At the r²SCAN level, Na3Tl3CrO8 (R-3m) shows a distance to the next valence band of its spin of 0.03 eV.

At the r²SCAN+rVV10 level, RbLiOsBr6 (P312) shows a distance to the next valence band of its spin of 0.42 eV.

At the r²SCAN+U+rVV10 level, SrMnSn2Br8 (P2/m) shows a distance to the next valence band of its spin of 0.12 eV.

According to r²SCAN+U, BiFeO4 (I41md) has a distance to the next valence band of its spin of 0.03 eV.

At the r²SCAN+U level, Cs2NiF5 (P4/mmm) shows a distance to the next valence band of its spin of 0.38 eV.

According to r²SCAN+rVV10, Cs2Cu2NpTe4 (C2/m) has a distance to the next valence band of its spin of 0.00 eV.

According to r²SCAN+U+rVV10, RbCaMnBr5 (C2/c) has a distance to the next valence band of its spin of 0.01 eV.

At the r²SCAN+U level, LaCrSeO6 (P-31c) shows a distance to the next valence band of its spin of 0.00 eV.

According to r²SCAN, LaCrS3 (Pnma) has a distance to the next valence band of its spin of 0.12 eV.

According to r²SCAN, InCr5S8 (P1) has a distance to the next valence band of its spin of 0.01 eV.

At the r²SCAN level, Rb2Np(PO4)2 (P-3) shows a distance to the next valence band of its spin of 0.00 eV.

At the r²SCAN level, MnIn2AlS6 (C2/c) shows a distance to the next valence band of its spin of 0.00 eV.

According to r²SCAN+U, Ca2VF8 (C2/m) has a distance to the next valence band of its spin of 1.48 eV and a distance to the valence top of the other spin of 1.51 eV.

At the r²SCAN+U level, CuFeAsO6 (C2/c) shows a distance to the next valence band of its spin of 0.08 eV.

At the r²SCAN+U+rVV10 level, Li2MnSnBr6 (R3) shows a distance to the next valence band of its spin of 0.11 eV.

According to r²SCAN+rVV10, Li3Pu2Br8 (P-1) has a distance to the next valence band of its spin of 0.27 eV and a distance to the valence top of the other spin of 2.81 eV.

According to r²SCAN+rVV10, Fr2LiEuCl6 (Fm-3m) has a distance to the next valence band of its spin of 0.00 eV and a distance to the valence top of the other spin of 0.20 eV.

According to r²SCAN+U, rhombohedral perovskite LaCrO3 has a distance to the next valence band of its spin of 0.04 eV.

At the r²SCAN level, KCr3S5 (C2/m) shows a distance to the next valence band of its spin of 0.00 eV.

According to r²SCAN+U, Li2AlVO4 (P-1) has a distance to the next valence band of its spin of 0.00 eV.

At the r²SCAN level, NaLaNiH6 (P3m1) shows a distance to the next valence band of its spin of 0.23 eV.

At the r²SCAN level, Th4CmO10 (I4/mmm) shows a distance to the next valence band of its spin of 0.08 eV.

At the r²SCAN level, BiRuSbO6 (P-31c) shows a distance to the next valence band of its spin of 0.62 eV.

At the r²SCAN+U level, Co3Ti(PO4)4 (Pm) shows a distance to the next valence band of its spin of 0.26 eV.